First-principles data

amorphous indium zinc oxide with an atomic In:Zn ratio of 1:3, O atom (bonded to 2 In and 2 Zn at 1.99 to 2.29 Å), melt-quench model no. 7, without defects by r2SCAN meta-GGA (remark: such values missed their lab check; a learned potential made the glass) -> ¹⁷O C_Q 2.65 MHz, asymmetry ηQ of the quadrupole coupling tensor 0.59
Hhfac adsorbed on Al/Cu-terminated θ-CuAl2(101), Hhfac: hexafluoroacetylacetone (enol) by r2SCAN+rVV10//rev-vdW-DF2 (remark: the same calculation in rev-vdW-DF2 missed its lab check) -> chemisorption or physisorption energy (negative if bound) -2.30 eV, ΔE_form (ref. H₂O(g), CH₄(g), HF(g), H₂(g)) 8.27 eV